Simulation summary

Pb2SnNb3O9 [P-3m1, trigonal], ε_[11-20] = +2%, uniaxial by DFT-PBEsol → c-axis lattice parameter 6.866 Å, theoretical density 8.041 g/cm³, ⟨dNN⟩ 2.171 Å, shortest O–X distance (X in the first shell) 2.013 Å, largest O–ligand distance in the first coordination shell 2.023 Å, average transverse strain -0.865 %
Bi2ScIn3N6 [C2] by DFT-r2SCAN → harmonic average of the effective mass of holes over crystal directions 0.313 m₀
Mg3Zn2CdO6 [Pm], -0.8% uniaxial strain along [010] by DFT-r2SCAN → volume per atom 12 Å3/atom
FeCo3PtNi3 [P-4m2, tetragonal] by MACE-MPA-0 (machine-learned potential) → elastic constant C44 134.4 GPa, Poisson's ratio νH in the Hill approximation 0.288, longitudinal wave velocity of the polycrystalline aggregate 5.619 km s⁻¹, shear sound speed (polycrystalline) 3.066 km s⁻¹, Debye temperature derived from elastic moduli 447.8 K